Simulation summary

- Ti2MoSi6 (C222): r2SCAN meta-GGA incompressibility 172 GPa
- vasilite (Pd16S7): r2SCAN meta-GGA incompressibility 143 GPa
- Ca4Mg4Fe3H22 (P-43m): r2SCAN meta-GGA incompressibility 66 GPa
- Sr2ZnSb2 (Cmc21): r²SCAN+rVV10 incompressibility 38 GPa
- TiNb3B4 (Pmm2): r2SCAN meta-GGA incompressibility 259 GPa
- Fe2O(PO4) (C2/c): r²SCAN+U incompressibility 166 GPa
- MgFeGe4 (I4/mcm): r2SCAN meta-GGA incompressibility 62 GPa
- SnS2O6F2 (P21/c): r²SCAN+rVV10 incompressibility 20 GPa
- Sc2PdIn8 (P4/mmm): r2SCAN meta-GGA incompressibility 71 GPa
- La3Rh2Zn (P4/mmm): r2SCAN meta-GGA incompressibility 71 GPa
- Ni5Si (Cmmm): r2SCAN meta-GGA incompressibility 228 GPa
- NpH3 (neptunium trihydride) (Cmc21): r2SCAN meta-GGA incompressibility 64 GPa